SrZnF4 (I41/a, #88)
functional: DD-r2SCANH with spin-orbit coupling
theoretical energy gap: 11.13 eV

MgZnO2 (Pmmn, #59)
functional: r2SCAN
theoretical energy gap: 3.13 eV
experiment: Mg0.5Zn0.5O (alloy): band gap = 4.5 eV (film, metastable solid solution)

tetragonal WSi2
functional: r2SCAN
theoretical energy gap: 0.00 eV
experiment: WSi2 (hexagonal, P6222): band gap = 0.4 eV (film, from temperature dependence of resistivity, resistivity versus temperature)

TlAlF4 (I4/mcm, #140)
functional: HSE06
theoretical energy gap: 5.41 eV

rhombohedral BiAlO3, start: r²SCAN
functional: GW (G0W0 from r2SCAN)
theoretical energy gap: 4.34 eV

Li5NBr2 (Immm, #71)
functional: HSE06
theoretical energy gap: 3.34 eV

wurtzite-kesterite Cu2ZnGeO4
functional: HSE06+D3
theoretical energy gap: 1.02 eV

Ra2CuO2I (R-3m)
functional: HSE06
theoretical energy gap: 3.54 eV

HgIn2S4 (Pmm2)
functional: r2SCAN
theoretical energy gap: 0.78 eV
experiment: HgIn2S4 (spinel, Fd-3m): band gap = 2.0 eV (300 K, direct, optical)

BaAcAg2 (P21/m, #11)
functional: r2SCAN
theoretical energy gap: 0.00 eV

elpasolite Cs2NaLuCl6 (Fm-3m, #225)
functional: HSE06
theoretical energy gap: 6.87 eV

CrBe3 (Pm-3m)
functional: PBE
theoretical energy gap: 0.00 eV

CuAlSiTe4 (I-4, #82)
functional: DD-r2SCANH with spin-orbit coupling
theoretical energy gap: 0.99 eV

ScThAsTe2 (Cmcm, #63)
functional: r2SCAN
theoretical energy gap: 0.00 eV

Ce(NH2)N (P21/m, #11)
functional: HSE06
theoretical energy gap: 2.59 eV

Pt2Ag (Fd-3m, #227)
functional: PBE
theoretical energy gap: 0.00 eV

ZrMo2 Laves phase
functional: PBE
theoretical energy gap: 0.00 eV
experiment: band gap = 0 eV (Laves, a metal, no gap)

RbSnBr2Cl (Pnma, #62)
functional: HSE06
theoretical energy gap: 3.63 eV

CsNaO (P4/nmm)
functional: HSE06
theoretical energy gap: 3.07 eV

SrSnAs2 (R-3m, #166)
functional: HSE06
theoretical energy gap: 0.00 eV

TlAlO2 (R32, #155)
functional: an optimally tuned hybrid with spin-orbit coupling
theoretical energy gap: 3.71 eV

L12 Pt3Pb
functional: r2SCAN
theoretical energy gap: 0.00 eV

LiLuO2 (Pnma, #62)
functional: HSE06
theoretical energy gap: 6.12 eV

Sr2AlNbO6 (R-3m)
functional: DD-r2SCANH with spin-orbit coupling
theoretical energy gap: 4.28 eV

NaBa2H5 (Cccm)
functional: r2SCAN
theoretical energy gap: 3.38 eV

La3Lu5Ni8 (Pm-3m, #221)
functional: r2SCAN
theoretical energy gap: 0.00 eV

NdCuOSe (P4/nmm, #129)
functional: HSE06
remark: 4f levels left out
theoretical energy gap: 2.54 eV

K7AgSc8Cl16F16 (Fmm2, #42)
functional: r2SCAN
theoretical energy gap: 3.69 eV

Ca3Sn4Se7 (R3, #146)
functional: HSE06
theoretical energy gap: 1.36 eV

Bi2ZnTiO6 (I4mm, #107)
functional: HSE06
theoretical energy gap: 2.73 eV

Cs4S7 (P1)
functional: r2SCAN+rVV10
theoretical energy gap: 1.98 eV

BaTh4Ir5 (Cmcm, #63)
functional: PBE
theoretical energy gap: 0.00 eV